DFT results

MgVO3 in Cmcm by HSE06 -> theoretical gap between filled and empty levels 3.869 eV, largest spin moment on one atom 0.715 μB
Ca3SiO in Imma, orthorhombic, calcium-site scandium (11-fold site), 4.17% Sc-doped by GGA-PBEsol -> theoretical gap between filled and empty levels 0.000 eV
In3PAsSb in Pm, monoclinic, arsenic-site tellurium (site 1 of 2), 1 out of 4 by HSE06 -> theoretical gap between filled and empty levels 0.000 eV
Mg2Zn6S2Te5I in Cm, monoclinic, mid pair by HISS -> theoretical gap between filled and empty levels 1.956 eV